Formula  Space group  Functional  Volume [Å³/atom]
In2SbSe5  C2/m, monoclinic  r2SCAN+rVV10  25.9